hybrid DFT (HSE06) gives the Sr-Sr pair (Sr_Hf–Sr_Hf) in ordered Hf0.5Zr0.5O2 in #7 (polar orthorhombic phase, Hf and Zr in alternate (001) planes, charge -1, spin 1/2, about C1 symmetry, nucleus: Zr with 7 O at 2.02 to 2.29 Å, 3.99 Å from the atom with the most spin) (remark: this charge is never the stable one; the isotropic part lacks core polarization) an axial hyperfine parameter b of ⁹¹Zr (defined by A∥ = a + 2b) of -5.81 MHz.
PBEsol on HSE06 geometries gives Mg on Zr's site next to Ta on Zr's site in monoclinic ZrO2 in P21/c (charge 0, spin 1/2, about C1 symmetry, nucleus: Zr with 7 O at 2.03 to 2.27 Å, 2.2 Å from the atom with the most spin) (remark: this charge is never the stable one; the isotropic part lacks core polarization) an axial hyperfine parameter b of ⁹¹Zr (defined by A∥ = a + 2b) of 0.41 MHz.
PBEsol on HSE06 geometries gives a Zr atom occupying a Mg lattice site (Zr_Mg) in rocksalt MgO (charge 0, spin 1, about D4h symmetry, nucleus: Zr with 6 O at 2.21 to 2.28 Å, part of the defect and with the most spin) (remark: hardly checked against measurements for such a metal; a mean over unlike nuclei or directions; the orbital term is left out, and may be large; the isotropic part lacks core polarization) an axial hyperfine parameter b of ⁹¹Zr (defined by A∥ = a + 2b) of -9.87 MHz.